Computed values

Compound & Functional & Remark & Result \\
\hline
P63mc InN(10-10) on Fd-3m Ge(111) & r²SCAN+rVV10 & this method missed its lab check & valence band offset E_v(InN) − E_v(Ge) -0.78 eV; conduction band offset E_c(InN) − E_c(Ge) -1.08 eV \\
Fm-3m K2S(110) on P-4m2 AlInAs2(100) [zincblende (110)] & r²SCAN+rVV10 with HSE06 band edges & - & valence band offset E_v(K2S) − E_v(AlInAs2) -1.79 eV; conduction band offset E_c(K2S) − E_c(AlInAs2) 0.17 eV \\